DFT results

Crystal	System	Method	Remark	Result
methylated amorphous SiO2 (a model of SiOCH), with 2.8 Si-CH3 and 1.4 OH per nm²	reaction O-H* + MoCl5 → O-MoCl4* + HCl at a full inhibitor layer of bis(dimethylamino)dimethylsilane (bound by SiMe2(NMe2)2 + H* → SiC4H12N* + C2H7N; 0.7 per nm²), 1.45 nm² cell	r2SCAN+rVV10	not checked against measurements; its electronic state is in doubt; one patch of a glass that a learned potential made; the slab may have a lower form	ΔE‡ relative to the separated reactants 1.52 eV; ETS(inhibited) − ETS(uninhibited), each at its best site 1.67 eV
copper	Ga-vacancy complex (V_Cu–Ga_Cu), in the lowest-lying minimum on its diffusion path	RPBE	a rival form or path lies close; the same calculation in PBEsol missed its lab check	lowest principal elastic dipole moment (positive sign: defect expands the lattice) -1.1 eV; median of the three elastic dipole tensor eigenvalues (positive when the crystal tends to expand) -1.1 eV; maximum eigenvalue of the elastic dipole tensor Pij (positive = expansive) -0.8 eV
(2×1)-reconstructed Ge(100) surface with each dimer atom capped by one H	surface Ge atom (bonded to 3 Ge, and to Hf of the adsorbate; 0.2 Å above the adsorbate-free surface's top heavy atom) beside the adsorbed product of the step Ge-H* + Hf(NEtMe)4 → Ge-Hf(NEtMe)3* + HNEtMe, adsorbate coverage of 0.78 per nm²	r2SCAN on r2SCAN+rVV10 geometries	the product may have lower forms	ground-state QTAIM charge of Ge -0.33 e; Bader charge on core-ionised Ge, counting the hole's positive charge -0.57 e
amorphous Al2O3 with 7.2 OH/nm²	reaction Mo(CO)6 → Mo(CO)5* + CO at a full inhibitor layer of pivalic acid (bound by tBuCOOH + OH* → C5H9O2* + H2O; 3.6 per nm²), less one molecule per cell,, surface cell area 1.11 nm², p = 10 Pa	transition-state theory on HSE06-D3(BJ)//r2SCAN+rVV10	not checked against measurements; one patch of a glass that a learned potential made; the slab has a lower form; with estimated vibrations	lg(k/s⁻¹) for the reaction starting from the adsorbed state, 250 °C -8.9